Calculated properties

vdW-DF3-opt1 gives neutral antisite Sb on the In sublattice (next to 3 As and 1 Sb) in monoclinic In3Al3As4Sb2 in Cm, no. 8 (36 atoms per supercell, pure elements as reference) (remark: doubtful: it includes the strain energy of another functional's geometry) a formation energy of 1.5 eV.